Computed values

Ti3BeC (titanium beryllium carbide) in Pm-3m was studied in DFT-r2SCAN, where its bulk modulus equals 160 GPa.
YRu4Sn6 in I-42m was studied in DFT-r2SCAN, where its bulk modulus equals 131 GPa.
Within DFT-r2SCAN, YbZnSi (ytterbium zinc silicide) in P63/mmc is found to have a bulk modulus of 63 GPa.
Tl2PbSnS4 (thallium lead tin sulfide) in P21212 was studied in r2SCAN+rVV10, where its bulk modulus equals 32 GPa.